crystal, system, method, remark, "E(q = 0, Req of q = -1) − E(q = 0, Req of q = 0) [eV]", "Huang–Rhys factor in charge state 0, starting from the geometry of charge state -1", "effective phonon energy ħΩ in charge state 0, along the 0/-1 configuration coordinate [meV]", "E(q = -1, Req of q = 0) − E(q = -1, Req of q = -1) [eV]", "Huang–Rhys factor in charge state -1, starting from the geometry of charge state 0", "effective phonon energy ħΩ in charge state -1, along the 0/-1 configuration coordinate [meV]"
c-Si, "Pt–F complex (Pt_Si–F_i), net spin 1 μB at charge 0 and 0 μB at charge -1, in a metastable form at charge 0", DD-r²SCAN, such values missed their lab check, 0.12, 6.8, 17, 0.13, 7.4, 18
baddeleyite-type HfO2, "Nb–Si complex (Nb_Hf–Si_Hf), net spin 1 μB at charge 0 and 2 μB at charge -1, in a metastable form at charge -1", DD-r²SCAN, such values missed their lab check, 0.95, 17, 51, 0.92, 17, 48